Calculated properties

dipotassium triselenide (Cmc2<sub>1</sub>), conduction electrons
functional: r2SCAN with spin–orbit coupling
remark: The undoped crystal's own electrons and holes change the coefficient by 10 μV/K or more up to 10¹⁸ per cm³ at 900 K, and the second set's often at heavier doping and lower temperature too. Those values hang on the gap, and on giving electrons and holes the same relaxation time. r2SCAN usually makes a gap too narrow. HSE06 gives these bands a gap of 1.49 eV
S at carrier concentration 1e+18 cm⁻³ and T = 300 K: -488 μV/K
S at carrier concentration 1e+19 cm⁻³ and T = 300 K: -293 μV/K
S at carrier concentration 1e+20 cm⁻³ and T = 300 K: -122 μV/K
S at carrier concentration 1e+21 cm⁻³ and T = 300 K: -20 μV/K

CaAl<sub>2</sub>Sb<sub>2</sub>O<sub>7</sub> (R32), holes
functional: HSE06 with spin–orbit coupling
S at carrier concentration 1e+18 cm⁻³ and T = 300 K: 576 μV/K
S at carrier concentration 1e+19 cm⁻³ and T = 300 K: 379 μV/K
S at carrier concentration 1e+20 cm⁻³ and T = 300 K: 192 μV/K
S at carrier concentration 1e+21 cm⁻³ and T = 300 K: 66 μV/K